Simulation summary

formula; symmetry; system; method; remark; result
W2CoNi; Pmmm, No. 47; -; PBEsol; -; "density of states N(E) averaged over approximately EF ± 0.2 eV 0.683 states/eV per atom; average band velocity magnitude at EF 3.887 10⁵ m/s"
TiReSi; -; slab model of the (10-10) surface, roughly 8 angstroms thick, using the ordered phase's crystallographic axes; PBEsol; -; density of states N(E) averaged over approximately EF ± 0.2 eV 0.769 states/eV per atom
Na; P63/mmc; (0001) surface, 6.2 Å film; PBEsol+D3(BJ); -; density of states N(E) averaged over approximately EF ± 0.2 eV 0.461 states/eV per atom
BaSrCuO3; Imm2; (010) surface, 4.0 Å film; LDA; -; density of states N(E) averaged over approximately EF ± 0.2 eV 0.762 states/eV per atom
NiAl5; P2/m, No. 10; (001) surface, 12.9-Å-thick slab; r2SCAN+rVV10; doubtful: the cells may differ in a second way, such as a distortion that only some of them made, so their differences needn't come from the stated change; density of states N(E) averaged over approximately EF ± 0.2 eV 0.443 states/eV per atom
MoReS4; C2/m, No. 12; free-standing 2D crystal, 1L; r2SCAN+rVV10; -; density of states N(E) averaged over approximately EF ± 0.2 eV 0.535 states/eV per atom
CdO; Fm-3m; (110) surface, 5.0 Å film; PBEsol; -; density of states N(E) averaged over approximately EF ± 0.2 eV 0.353 states/eV per atom
MnP-type NiSi; Pnma; (001) surface, 11.0 Å film; PBE; -; density of states N(E) averaged over approximately EF ± 0.2 eV 0.394 states/eV per atom
SrCu2Ga; R-3m, No. 166; -; PBEsol; -; "density of states N(E) averaged over approximately EF ± 0.2 eV 0.468 states/eV per atom; average band velocity magnitude at EF 6.444 10⁵ m/s"
PtAgCu2; Pmm2, No. 25; (110) surface, 6.6-Å-thick slab; r2SCAN; doubtful; density of states N(E) averaged over approximately EF ± 0.2 eV 0.360 states/eV per atom
L11 NiCu; -; (10-10) surface, 4.4-Å-thick slab; PBE; -; "density of states N(E) averaged over approximately EF ± 0.2 eV 1.158 states/eV per atom; DOS spin polarization near EF -62.37 %; largest local magnetic moment (spin contribution) 0.638 μ_B"
L10 FeNi; P4/mmm, No. 123; (110) surface, 8.7-Å-thick slab; PBE; -; "density of states N(E) averaged over approximately EF ± 0.2 eV 0.893 states/eV per atom; DOS spin polarization near EF -61.89 %; largest local magnetic moment (spin contribution) 2.951 μ_B"
Si2CGe; R3m; (11-20) surface, 5.3 Å film; revPBE; -; density of states N(E) averaged over approximately EF ± 0.2 eV 0.464 states/eV per atom
L11 PtCu; -; (11-20) surface, 5.4-Å-thick slab; PBEsol; doubtful; density of states N(E) averaged over approximately EF ± 0.2 eV 0.679 states/eV per atom
AlNbTe4; P2/m, No. 10; free-standing 2D crystal, 1L; PBE+D3(BJ); doubtful; density of states N(E) averaged over approximately EF ± 0.2 eV 0.370 states/eV per atom
HfSi; -; slab model of the (10-10) surface, around 13 Å in thickness; PBE; -; density of states N(E) averaged over approximately EF ± 0.2 eV 0.266 states/eV per atom